Calculated properties

compound, functional, work of separation (WoS) [J/m2], d_min (film–substrate) [Å], contact potential difference [eV]
cubic CoSi(100) on rutile IrO2(110), r2SCAN+rVV10, 2.71, 1.67, -1.42